{"compound": "NH2 on hydroxylated bixbyite Y2O3(111) with 3.1 bridging OH per nm²", "system": "molecular adsorption, coverage 0.52 nm⁻²", "method": "r2SCAN+rVV10", "shortest N(adsorbate)-Y(surface) bond length [Å]": 2.49, "largest N-H bond length change upon adsorption [Å]": -0.006}